According to r²SCAN ΔSCF, an O atom (neighbours Ga at 1.85 Å (which has 4 O), Zn at 2.01 Å (2 O), In at 2.11 Å (5 O); 3.26 Å from the defect) at an O vacancy with one H 2.2 Å away (charge -1; as H on metal; the missing O was bonded to 1 Ga and 2 Zn; the metals nearest to the vacant site are Zn at 1.6 Å, Ga at 1.7 Å, Zn at 1.7 Å, Zn at 2.7 Å and Zn at 3.3 Å) in amorphous form of InGaZnO4 (remark: not checked against measurements; a learned potential made the glass; it may ionize in a larger cell; metals trap two of the electrons, and in HSE06 such forms are almost never as stable as charge +1; without the cell's charged background, about 0.2 eV higher per unit of positive charge) has a ΔBE(O 1s) relative to the O mean in the defect-free film of -0.10 eV. According to r²SCAN+rVV10, the reaction Zr-O-H* + SiMe3(NMe2) → Zr-O-SiMe3* + HNMe2 (next cycle's ligand exchange; following O-H* + ZrCl4 → O-ZrCl3* + HCl and then O-ZrCl3* + H2O → O-ZrCl2(OH)* + HCl and then O-ZrCl2(OH)* + H2O → O-ZrCl(OH)2* + HCl and then O-ZrCl(OH)2* + H2O → O-Zr(OH)3* + HCl; the grafted Zr is bonded to one O and one OH of the surface) on α-cristobalite SiO2(101) slab with 4.9 single Si–OH groups per square nanometer of surface (1.63 nm² cell) (remark: not checked against measurements) has a ΔE_ads of the pre-reaction complex (negative when bound) of -0.98 eV, an energy of reaction ΔEr (reactants and products both separated) of -0.99 eV, an overall reaction energy at the most favourable site found (isolated reactants → isolated products) of -1.08 eV, a ΔE (separated reactants → adsorbed products, before desorption) of -1.38 eV and an energy required to desorb the gaseous product of 0.39 eV. At the r²SCAN+rVV10 level, NH2 on GaN(0001) with 0.75 Cl per top Ga atom (coverage 0.95 per nm², intact) (remark: distant slab atoms move, so it may depend on the cell's size; the slab has an unscreened polarization field) shows an energy cost of deforming the surface to its adsorbed geometry of 0.82 eV, an adsorbate preparation energy of 0.09 eV, an E_int between the deformed adsorbate and surface of -2.52 eV, a nonlocal dispersion contribution to the adsorption energy of -0.14 eV, a ΔZPE_ads of 0.18 eV and a highest adsorbate harmonic frequency of 3543 1/cm. According to r2SCAN meta-GGA, P trapped at a vacancy of O in RuO2 (ruthenium oxide) in P42/mnm, No. 136 (remark: not checked against measurements; run without spin, though r2SCAN would give the crystal moments) has a base-10 logarithm of the number of vacancies per host atom needed to bind half of the phosphorus atoms at 100 °C of -27.8, a base-10 logarithm of the number of vacancies per host atom needed to bind half of the phosphorus atoms at 400 °C of -15.5 and a base-10 logarithm of the number of vacancies per host atom needed to bind half of the phosphorus atoms at 800 °C of -9.8. According to r2SCAN meta-GGA, BeTe (beryllium telluride) in F-43m, No. 216 (in tension along [100], other stresses relaxed) (remark: past the first instability in r2SCAN) has a minimum Be–Te distance at maximum stress among atoms that are neighbors in the unstrained crystal of 2.85 angstrom and a length of the longest original Be–Te bond at the stress maximum of 2.85 angstrom. At the RPBE on r²SCAN+rVV10 geometries level, a shorted capacitor of polar (Pca21) Hf0.5Zr0.5O2 (001) between Mo(110) electrodes (8 cation planes thick, ordered alloy, bcc Mo strained to fit the film, abrupt single-domain model, polarization counted from cubic fluorite, with Mo in place of all the outermost cations and 1 O added for each outermost cation at its top interface, polarized toward the top interface) (remark: not checked against measurements) shows an n-type Schottky barrier shift at the top interface with respect to the stoichiometric case of 0.78 eV. According to r²SCAN molecular dynamics, the recoil ejection of NH3 from the surface of rearranged form of amorphous Si3N4 with NH2 and NH, then modified (added HCl: 3.4 per nm²) (kick along the outward normal to the group NH3 as a whole, which has 1 N-Si bond to the surface and whose N lies 2.00 Å below the highest atom, 1.16 nm² cell at 0 K) (remark: not checked against measurements; a learned potential made the glass) has a residual outward E_trans of escaped NH3 (est., E_recoil = 4.437 eV) of 0.22 eV and a residual outward E_trans of escaped NH3 (est., E_recoil = 5.326 eV) of 1.26 eV. At the PBEsol on r²SCAN geometries level, substitutional vanadium on the titanium site in AlTiN2 in I41/amd, No. 141 (an ordered alloy) (remark: not checked against measurements) shows a solution energy of V relative to bulk V and bulk Ti of 1.30 eV. At the HSE06 on r²SCAN geometries level, a Ga atom (bonded to 4 O; 3.76 Å from the defect) at interstitial H (charge +1; as a hydroxyl; nearest metals Ga at 2.4 Å, Ga at 2.4 Å, In at 2.8 Å, In at 2.9 Å and Ga at 3.0 Å) in amorphous In-Ga oxide (In:Ga = 1:1) (remark: such values missed their lab check; a learned potential made the glass; includes a lasting rearrangement of the glass) shows a NQCC C_Q for Ga-71 of 18.4 MHz. At the r²SCAN-D4/SMD//B3LYP-D4 level, the aqueous cleavage of the Mo-O bond of MoO2(OH)-OMoO2OH (a cluster model of MoO3) by acid hydrolysis with H3O⁺ (6 further explicit waters, etchant at 1 mol/L, hydrolysis) (remark: this method missed its lab check; the metal has fewer neighbors than in many solids, so may react far more easily than its film; the metal may hold too few waters; ωB97M-V's barriers on metals are below measured ones; forms with a further bridge, which can be much lower, were left out) shows a Δ‡G at 25 °C (greatest increase from the reactants or any preceding local minimum) of 34.5 kJ/mol and a log10 of the per-bond transition state theory rate in s⁻¹ at 25 °C in 1 M etchant of 6.7. According to r²SCAN+rVV10, the reaction Se-Se + H2 → Se-H + H-Se of one molecule with one Se-Se bond in amorphous GeSe2 (mean over 2 typical bonds) (remark: this method missed its lab check on reaction energies; a learned potential made the glass) has a product-state energy with the free molecule plus empty glass as the zero of energy (negative = more stable) of 0.02 eV. At the r²SCAN+rVV10 level, the etch reaction CaF2(s) + 2 pyridine(g) → CaF2(py)2(g) (py = pyridine) of CaF2 in its bulk form in Fm-3m shows an overall reaction energy per atom removed of 2.57 eV.